Simulation summary

OH-terminated m-HfO2(001) (7.6 bridging OH nm⁻²), Ta atom (in C12H29N3Ta; bonded to 3 N, and to 3 O of the surface) of the adsorbed product of the step O-H* + Ta(NtBu)(NEt2)3 → O-Ta(NtBu)(NEt2)2* + HNEt2, coverage 0.95 per nm² by PBEsol ΔSCF on r2SCAN+rVV10 geometries (remark: its lab check passed, but had no case like this; its calibration, in a metal, may not carry over; the product may have lower forms; less sure for a transition metal in a compound) -> Ta 4f7/2 core ionization energy (relative to the vacuum level of the surface with no adsorbate, calibrated using one experimental peak) 28.86 eV